Calculated properties

hexagonal La₂O₃, (Va(O)–Hᵢ) defect complex, charge -3, spin 1, on the O site with 4 La at a mean 2.39 Å, about C3v symmetry, nucleus: La with 7 O at 2.36 to 2.87 Å and 1 H at 2.38 Å, 3.76 Å from the atom with the most spin
functional: HSE
remark: hardly checked against measurements for such a metal; not fully relaxed; the orbital term is left out, and may be large; the isotropic part lacks core polarization
smallest-magnitude principal value of the ¹³⁹La hyperfine tensor: -7.84 MHz
¹³⁹La A-tensor principal component (intermediate in magnitude): -7.84 MHz
eigenvalue of the ¹³⁹La hyperfine interaction tensor with the largest absolute value: -8.89 MHz